DFT results

cubic Heusler Ni2MnGa by PBE → net magnetic moment μ 1.01 μ_B/atom; vs observed: saturation moment per atom 1.04 μB (L21, spontaneous magnetisation at 4.2 or 5 K)
Li4CuCoO4 (P2/m) by RPBE → net magnetic moment μ 0.03 μ_B/atom
Fe3Co3Ga2C (P4mm), biaxially strained by +1% in the (001) plane by PBEsol → net magnetic moment μ 0.81 μ_B/atom
Co3Pt2Pd (P4/mmm), uniaxially strained by -0.8% along [110] by PBEsol → net magnetic moment μ 1.10 μ_B/atom